perovskite (SrZrO₃)_8 cell with Y occupying 1 and Nb occupying 1 of the Zr positions, most stable ordering identified (P-1), optimized at zero stress by PBEsol (remark: not checked against measurements) => ω_min of the optical phonons at Γ (40-atom cell, nonanalytic term excluded) 63 cm⁻¹, highest Γ-point optical phonon frequency (40-atom cell, without LO-TO splitting) 774 cm⁻¹
perovskite BaTiO3 with 1 In for Ti and 1 interstitial H in 8 formula units, lowest arrangement found, stress-free, space group P1 by PBEsol (remark: not checked against measurements) => ω_min of the optical phonons at Γ (41-atom cell, nonanalytic term excluded) 87 cm⁻¹, highest Γ-point optical phonon frequency (41-atom cell, without LO-TO splitting) 3081 cm⁻¹